First-principles data

Within r2SCAN shifted to the HSE06 gap, SrTi4(PO4)6 [R-3] is found to have a threshold energy for direct absorption of 1 per micrometer of 4.69 eV, a calculated onset–gap separation (E_onset − E_gap) of 0.01 eV, a threshold energy for direct absorption of 10 per micrometer of 4.73 eV, a direct-transition absorption coefficient α(589 nm) of 0.00 per μm and a theoretical maximum power conversion efficiency of a 0.5 μm thick solar cell from direct absorption of 0.0 %.
Fe2Pd4Pt3 [C2/m] was studied in r2SCAN, where its elastic constant C46 equals 0.8 GPa.
KAg2VCl6 [R3] was studied in r2SCAN+U+rVV10 shifted to the HSE06 gap, where its refractive index extrapolated to infinite wavelength equals 1.87, its high-frequency dielectric constant equals 3.51, its n(589 nm) equals 1.95, its long-wavelength birefringence equals 0.036, its birefringence value (Δn) at λ = 589 nm equals 0.068 and its threshold energy for direct absorption of 1 per micrometer equals 2.40 eV.
mercury tantalum fluoride (Hg2Ta2F11) [C2/c] was studied in r2SCAN, where its calculated E_g equals 1.15 eV.
Hf2AuB2 [Cmmm] was studied in r2SCAN, where its free-carrier plasma frequency equals 5.60 eV, its Fermi-surface rms average of v_F equals 6.74 ×10⁵ m/s, its ρλ equals 11.0 ×10⁻¹⁶ Ω m², its lowest plasma frequency ω_p equals 4.88 eV, its largest principal value of ω_p equals 5.95 eV and its figure of merit ρλ along the optimal transport axis equals 9.82 ×10⁻¹⁶ Ω m².
nickel vanadium selenide (Ni2VSe4) [P-42m] was studied in r2SCAN+rVV10, where its n(Ni 3d) per atom summed over filled states equals 8.6, its mean energy of the filled nickel 3d states measured from the Fermi level equals -2.20 eV, its n(V 3d) per atom summed over filled states equals 3.9, its mean energy of the filled vanadium 3d states measured from the Fermi level equals -2.26 eV, its n(Se 4p) per atom summed over filled states equals 4.5 and its mean energy of the filled selenium 4p states measured from the Fermi level equals -3.18 eV.
gold indium iodide (AuInI4) [I-4] was studied in r2SCAN shifted to the HSE06 gap with spin–orbit coupling, where its refractive index extrapolated to infinite wavelength equals 2.29, its high-frequency dielectric constant equals 5.25, its n(589 nm) equals 2.56, its long-wavelength birefringence equals 0.001, its birefringence value (Δn) at λ = 589 nm equals 0.036 and its threshold energy for direct absorption of 1 per micrometer equals 2.16 eV.
Dy5Tl3 intermetallic [I4/mcm] was studied in r2SCAN, where its volume equals 28.6 Å³ per atom.
Within r2SCAN, Ti3O [Cmmm] is found to have an elastic constant C11 of 267 GPa, an elastic constant C12 of 87.6 GPa, an elastic constant C13 of 61.5 GPa, an elastic constant C22 of 337 GPa, an elastic constant C23 of 85.4 GPa and an elastic constant C33 of 348 GPa.
Within r2SCAN, LaBN2 [P-1] is found to have an effective mass of electrons of 1.60 m_e.
V2MoPt [P4/mmm] was studied in r2SCAN, where its λ_dip (reflectance) equals 460 nm and its reflectance at the dip minimum equals 56 %.
Tl3Ca2PaSe6 [C2/m] was studied in r2SCAN+rVV10, where its main component V_zz of the EFG tensor at Ca equals 0.58 ×10²¹ V/m², its η of the EFG at Ca equals 0.54, its abs(C_Q) for Ca equals 0.572 MHz, its maximum calcium nuclear quadrupole resonance (NQR) frequency equals 0.119 MHz, its main component V_zz of the EFG tensor at Pa equals 2.94 ×10²¹ V/m² and its η of the EFG at Pa equals 0.55.